compound  system  method  E_surf [J/m2]
hexagonal Mg2Ni  (20-21) slab, no spin  r2SCAN  1.24